When PbSnP2S6 (space group P2_1, #4) is calculated with the study of doping limits (r2SCAN, against HSE06's band edges), the n-type doping limit below the conduction-band bottom is 1.01 eV.

We ran the study of doping limits (r2SCAN+rVV10, against HSE06's band edges) on InGa3Sb3As (space group R3m, #160) and found that its n-type doping limit below the conduction-band bottom is -0.45 eV and its p-type doping limit above the valence-band top is -0.77 eV.

We ran the study of doping limits (r2SCAN, against HSE06's band edges) on Pb2PoO6 (space group P-31m) and found that its n-type doping limit below the conduction-band bottom is 0.48 eV.

We ran the study of doping limits (r2SCAN+rVV10, against HSE06's band edges) on Li2GeSe3 (space group Cmc21) and found that its n-type doping limit below the conduction-band bottom is 0.56 eV.

We ran the study of doping limits (r2SCAN, against HSE06's band edges) on AlN (space group Pm-3n, #223) and found that its n-type doping limit below the conduction-band bottom is -1.67 eV.

When Tl3ScIn2Se6 (space group C2/m, #12) is calculated with the study of doping limits (r2SCAN+rVV10, against HSE06's band edges), the n-type doping limit below the conduction-band bottom is -0.38 eV.

We ran the study of doping limits (r2SCAN, against HSE06's band edges) on Bi2O3 (space group P-42_1c, #114) and found that its n-type doping limit below the conduction-band bottom is 0.02 eV.

We ran the study of doping limits (r2SCAN, against HSE06's band edges) on Na3CuMgMo3O12 (space group Ia-3) and found that its n-type doping limit below the conduction-band bottom is 1.71 eV.

We ran the study of doping limits (r2SCAN+rVV10, against HSE06's band edges) on AsP6 (space group P2, #3) and found that its n-type doping limit below the conduction-band bottom is -0.18 eV.

When In5P8S5 (space group C2, #5) is calculated with the study of doping limits (r2SCAN+rVV10, against HSE06's band edges), the n-type doping limit below the conduction-band bottom is 0.06 eV.

When Sr9Bi2Te6 (space group P2_1/c, #14) is calculated with the study of doping limits (r2SCAN+rVV10, against HSE06's band edges), the n-type doping limit below the conduction-band bottom is -0.05 eV.

When Ag2SiTe2Se (space group Cmc2_1, #36) is calculated with the study of doping limits (r2SCAN+rVV10, against HSE06's band edges), the n-type doping limit below the conduction-band bottom is 0.73 eV, the p-type doping limit above the valence-band top is -0.08 eV and the higher doping limit is 0.73 eV.

We ran the study of doping limits (r2SCAN, against HSE06's band edges) on antiperovskite Sr3GeO (space group Pnma, #62) and found that its n-type doping limit below the conduction-band bottom is -0.37 eV.

We ran the study of doping limits (r2SCAN, against HSE06's band edges) on Na2ZrSe3 (space group C2/m) and found that its n-type doping limit below the conduction-band bottom is -0.30 eV.

We ran the study of doping limits (r2SCAN, against HSE06's band edges) on NaLi5Ga7AlSb2Te12 (space group P1, #1) and found that its n-type doping limit below the conduction-band bottom is 0.99 eV.

When SrAg2GeS4 (space group Ama2) is calculated with the study of doping limits (r2SCAN, against HSE06's band edges), the n-type doping limit below the conduction-band bottom is 1.09 eV.

When InSnS2Cl (space group Pnma, #62) is calculated with the study of doping limits (r2SCAN+rVV10, against HSE06's band edges), the n-type doping limit below the conduction-band bottom is 1.52 eV.

When Ru4TeSe7 (space group P21) is calculated with the study of doping limits (r2SCAN+rVV10, against HSE06's band edges), the n-type doping limit below the conduction-band bottom is -1.23 eV and the p-type doping limit above the valence-band top is -0.29 eV.

We ran the study of doping limits (r2SCAN+rVV10, against HSE06's band edges) on Mg2HgZn2Se5 (space group I-4m2, #119) and found that its n-type doping limit below the conduction-band bottom is 0.19 eV, its p-type doping limit above the valence-band top is -0.01 eV and its lower doping limit is -0.01 eV.

We ran the study of doping limits (r2SCAN, against HSE06's band edges) on LaTiSbO6 (space group P312) and found that its n-type doping limit below the conduction-band bottom is 1.19 eV and its p-type doping limit above the valence-band top is 3.09 eV.

We ran the study of doping limits (r2SCAN, against HSE06's band edges) on K15In7Ir8O30 (space group Cm, #8) and found that its n-type doping limit below the conduction-band bottom is 2.49 eV.

When ScAl3C3 (space group P63/mmc) is calculated with the study of doping limits (r2SCAN, against HSE06's band edges), the n-type doping limit below the conduction-band bottom is -0.94 eV and the p-type doping limit above the valence-band top is -0.24 eV.

We ran the study of doping limits (r2SCAN+rVV10, against HSE06's band edges) on AlIrCl6 (space group Fdd2, #43) and found that its n-type doping limit below the conduction-band bottom is 0.76 eV and its p-type doping limit above the valence-band top is -1.35 eV.

We ran the study of doping limits (r2SCAN, against HSE06's band edges) on ordered Sn0.7Ge0.3O2 (space group Cmmm, #65) and found that its n-type doping limit below the conduction-band bottom is -2.03 eV.

We ran the study of doping limits (r2SCAN+rVV10, against HSE06's band edges) on Mg12C15H16Br24 (space group P3, #143) and found that its n-type doping limit below the conduction-band bottom is 0.68 eV.

When AuAlTe2 (space group I-42d, #122) is calculated with the study of doping limits (r2SCAN, against HSE06's band edges), the n-type doping limit below the conduction-band bottom is 0.94 eV.

We ran the study of doping limits (r2SCAN, against HSE06's band edges) on Tl4MoO5 (space group P213) and found that its n-type doping limit below the conduction-band bottom is 0.93 eV.

We ran the study of doping limits (r2SCAN+rVV10, against HSE06's band edges) on Cs2NaAs (space group Cmcm, #63) and found that its n-type doping limit below the conduction-band bottom is -0.75 eV.

When Cu2MgI4 (space group P-3m1, #164) is calculated with the study of doping limits (r2SCAN+rVV10, against HSE06's band edges), the n-type doping limit below the conduction-band bottom is 2.10 eV.

When Pr2CuTaO6 (space group P2_1/c, #14) is calculated with the study of doping limits (r2SCAN, against HSE06's band edges), the n-type doping limit below the conduction-band bottom is 2.60 eV.

We ran the study of doping limits (r2SCAN, against HSE06's band edges) on Pb3ZnNb2O9 (space group Cm) and found that its n-type doping limit below the conduction-band bottom is 1.05 eV and its p-type doping limit above the valence-band top is 1.39 eV.

We ran the study of doping limits (r2SCAN+rVV10, against HSE06's band edges) on Li2HoYTe4 (space group P3m1) and found that its n-type doping limit below the conduction-band bottom is -0.16 eV.